{"formula": "Pd9VHf2", "sg": "P4/mmm", "case": "neutral vanadium-on-Pd antisite defect (site 1 of 4), 24-atom cell", "xc": "r²SCAN", "density of states N(E) averaged over approximately EF ± 0.4 eV [states/eV per atom]": 0.409, "spin polarization near the Fermi level [%]": 41.29, "maximum site-projected spin moment [μB]": 2.378}